Simulation summary

formula & symmetry & system & functional & result \\
\hline
Mn5Fe3Co4Sn2Si2 & I-42m & - & PET-OMat-S (machine-learned potential) & polycrystalline shear modulus in the Voigt-Reuss-Hill approximation 65.79 GPa; E$_{VRH}$ 170.2 GPa; frequency of the highest optical mode at Γ in the computed cell 336.7 cm⁻¹; E$_{mix}$ (ref. Mn$_{4}$Co$_{2}$SnSi and Fe$_{4}$Co$_{2}$SnSi, both P$\bar{4}$m2) 53.11 meV/atom; ν (Hill average) 0.293; v$_{L}$ (polycrystal) 5.215 km/s \\
hexagonal MgAu$_{2}$Ga & P6$_{3}$/mmc, #194 & (10$\bar{1}$0) surface plane, film thickness 11.4 Å & PET-OMat-S (machine-learned potential) & surface energy σ 1.06 J m⁻² \\
orthorhombic W$_{2}$Ir$_{5}$Pt & Amm2, #38 & Ag dopant on an Ir site (site 2 of 3), 1 out of 20 & HSE & ΔE$_{sub}$ 2.17 eV \\
Au2Ni3Sn2 & R-3m & - & GGA-PBEsol & bulk elastic modulus 150 GPa \\